DFT results

According to r2SCAN, F at the Σ7 (321)[-111] symmetric tilt grain boundary in bcc Mo (substituting on the most compressed Mo site, one solute atom per 0.93 nm²) (remark: this method missed its lab check; the solute relaxes over 1 Å off that site) has an energy change on moving the solute from a substitutional site in bulk Mo to the segregation site of -1.82 eV.